First-principles data

formula & space group & case & functional & result \\
\hline
(100) Au$_{4}$Cu$_{4}$In surface & I4/m & 4.0 Å thick film & PET-OMat-S (machine-learned potential) & surface energy 1.1 J/m2 \\
Ca2ScAg3 & P4/mmm & In substituting for Ag (14-fold site), 1 in 12 & r2SCAN+D3(BJ)-ATM & substitution energy -0.4 eV \\